Computed values

[PBE0] U2SiGeO8 (I-4), N substituting for O (next to 1 Ge), 12.5% N: net spin moment of the cell = 3 μB, largest spin moment on one atom = 1.669 μB
[r2SCAN meta-GGA] Sr3Ga3Si2SbO14 (P321), lead on the gallium site (Pb_Ga), sublattice concentration 1/6: net spin moment of the cell = 1 μB, largest spin moment on one atom = 0.192 μB
[r2SCAN+D3(BJ)-ATM] Cs4HClBr2 (P2/m), neutral vacant bromine site (Va_Br) (site 2 of 2), 32-site supercell: net spin moment of the cell = 1 μB, largest spin moment on one atom = 0.018 μB
[r2SCAN meta-GGA] Mg2Cd3HgS6 (Cm), arsenic on the sulfur site (As_S) (next to 3 Cd and 1 Mg), sublattice concentration 1/18: net spin moment of the cell = 1 μB, largest spin moment on one atom = 0.337 μB
[AK13] Ca2Sb2O7 (Fd-3m), Ge substituting for Sb, 1 in 8 (remark: doubtful): net spin moment of the cell = 0.004 μB, largest spin moment on one atom = 0.005 μB
[r2SCAN+D3(BJ)-ATM] ordered AlTeCl0.5I0.5 (Cm), titanium on the aluminum site (Ti_Al) (next to 1 Cl), sublattice concentration 1/12: net spin moment of the cell = 1 μB, largest spin moment on one atom = 0.837 μB
[SCAN0] In3PAs2 (P63mc), neutral P vacancy, 36-atom cell: net spin moment of the cell = 1 μB, largest spin moment on one atom = 0.094 μB
[DFT (PBEsol)] Cu2CdSnSe3Te (Cm), nickel on the copper site (Ni_Cu), x_Ni = 12.5% (remark: doubtful: the moment doesn't fit the electron count, so bands are partly filled on this k-mesh): net spin moment of the cell = 0.664 μB, largest spin moment on one atom = 0.376 μB
[HSE06 hybrid DFT] RaCdSbF (P4/nmm), neutral cadmium on the antimony site (Cd_Sb), 32-site supercell (remark: doubtful): net spin moment of the cell = 1 μB, largest spin moment on one atom = 0.166 μB
[rev-vdW-DF2] Ca2PbI6 (R-3m), neutral vacant iodine site (Va_I) (site 1 of 3), 36-site supercell: net spin moment of the cell = 1 μB, largest spin moment on one atom = 0.050 μB
[r2SCAN+rVV10] CrPO5 (Cc), neutral phosphorus on the chromium site (P_Cr), 28-site supercell: net spin moment of the cell = 3 μB, largest spin moment on one atom = 0.941 μB
[r2SCAN+D3(BJ)-ATM] ordered Rb1.5Na0.5WO4 (P-3m1), hydrogen on the oxygen site (H_O) (2-fold site), sublattice concentration 1/16: net spin moment of the cell = 1 μB, largest spin moment on one atom = 0.262 μB
[DFT (PBEsol)] LuGaB2O5N (P1), close pair: net spin moment of the cell = 2 μB, largest spin moment on one atom = 0.528 μB, interaction energy of the pair (negative for attraction) = -0.236 eV
[DFT-LDA] CaMnGe2O7 (C2), vanadium on the germanium site, sublattice concentration 1/6: net spin moment of the cell = 10 μB, largest spin moment on one atom = 3.540 μB
[HSE12] ScInS3, neutral vacant scandium site (Va_Sc) in a sheet, 20-site supercell: net spin moment of the cell = 1 μB
[HSEsol] TiMnTe4 (P-3m1), Sb substituting for Te (next to 3 Ti), 1 in 16: net spin moment of the cell = 13.1 μB, largest spin moment on one atom = 4.018 μB
[r2SCAN meta-GGA] Ag2MnF6 (C2/m), O substituting for F (site 2 of 2), 16.7% O: net spin moment of the cell = 2 μB, largest spin moment on one atom = 2.652 μB
[DFT (PBEsol)] Mn2Pd4InSn (R-3m), neutral vacant indium site (Va_In), 32-site supercell (remark: doubtful): net spin moment of the cell = 33.63 μB
[HSE06 hybrid DFT] In2Ga4PSb5 (P3m1), neutral vacant phosphorus site (Va_P), 48-site supercell (remark: doubtful): net spin moment of the cell = 0.000 μB, largest spin moment on one atom = 0.005 μB
[DFT (PBEsol)] potassium tribromide (KBr3) (R-3m), neutral vacant potassium site (Va_K), 32-site supercell (remark: doubtful: the moment doesn't fit the electron count, so bands are partly filled on this k-mesh): net spin moment of the cell = 0.760 μB, largest spin moment on one atom = 0.036 μB
[HSE06 hybrid DFT] RuCo2Ni (P4/mmm), neutral Ru vacancy, 32-atom cell: net spin moment of the cell = 54.15 μB, largest spin moment on one atom = 2.252 μB
[DFT (PBEsol)] CdSO4 (Cmcm), N substituting for O (2-fold site), 1 in 24: net spin moment of the cell = 1 μB, largest spin moment on one atom = 0.498 μB
[r2SCAN meta-GGA] Ga2SeTe2 (Cc), phosphorus on the selenium site (P_Se), sublattice concentration 1/6: net spin moment of the cell = 1 μB, largest spin moment on one atom = 0.452 μB
[DFT (PBEsol)] Y3CuSnS7 (P63), phosphorus on the sulfur site (P_S) (site 1 of 3), sublattice concentration 1/14 (remark: doubtful): net spin moment of the cell = 0.332 μB, largest spin moment on one atom = 0.087 μB
[r2SCAN meta-GGA] Ba2MgH6 (Fm-3m), silver on the magnesium site (Ag_Mg), sublattice concentration 1/8: net spin moment of the cell = 1 μB, largest spin moment on one atom = 0.263 μB
[r2SCAN+rVV10] ordered Hg0.5Zn0.5S0.75Se0.25 (Cm), bismuth on the selenium site (Bi_Se), sublattice concentration 1/4 (remark: doubtful: the moment doesn't fit the electron count, so bands are partly filled on this k-mesh): net spin moment of the cell = 0.778 μB, largest spin moment on one atom = 0.186 μB
[HISS] Cd2Zn4S3Te3 (P3m1), indium on the cadmium site (In_Cd) (next to 3 S and 1 Te), sublattice concentration 1/8 (remark: doubtful): net spin moment of the cell = 0.500 μB, largest spin moment on one atom = 0.133 μB
[DFT (PBEsol)] BaCu2O2 (I41/amd), zinc on the copper site (Zn_Cu), sublattice concentration 1/12 (remark: doubtful: the moment doesn't fit the electron count, so bands are partly filled on this k-mesh): net spin moment of the cell = 0.555 μB, largest spin moment on one atom = 0.057 μB
[WC] aluminum orthovanadate (AlVO4) (C2/m), tin on the vanadium site (Sn_V), sublattice concentration 1/6: net spin moment of the cell = 1 μB, largest spin moment on one atom = 0.603 μB
[vdW-DF-cx] La2HfO5 (C2/c), neutral hafnium interstitial (Hf_i), 48-site supercell: net spin moment of the cell = 2 μB
[r2SCAN meta-GGA] Rb2ThAg2Se4 (C2/m), antimony on the selenium site (Sb_Se) (4-fold site), x_Sb = 8.33%: net spin moment of the cell = 1 μB, largest spin moment on one atom = 0.273 μB
[r2SCAN meta-GGA] NiTl2OsO6 (Fm-3m), neutral vacant thallium site (Va_Tl), 40-site supercell (remark: not the ground state; doubtful: the moment doesn't fit the electron count, so bands are partly filled on this k-mesh): net spin moment of the cell = 8.366 μB, largest spin moment on one atom = 1.738 μB